First-principles data

Q: What does r2SCAN+D3(BJ) give for the Ba2IrO3(0 1 0) surface (space group Immm) (d_slab = 8.0 Å)?
A: The density of states within about 0.2 eV of the Fermi energy is 0.414 states/eV per atom.

Task: estimate the BEEF-vdW result for the Hf3Rh2CuGaAl2(0 1 0) surface (space group Amm2) (d_slab = 18.5 Å) (remark: doubtful).
Answer: density of states within about 0.2 eV of the Fermi energy 0.495 states/eV per atom

Q: What does r²SCAN give for the In3Ga2Sn2(1 0 0) surface (space group C2/m) (d_slab = 15.3 Å) (remark: doubtful)?
A: The density of states within about 0.2 eV of the Fermi energy is 0.368 states/eV per atom.

Q: What does HISS give for Mn2Fe (space group C2/m)?
A: The density of states within about 0.2 eV of the Fermi energy is 0.696 states/eV per atom.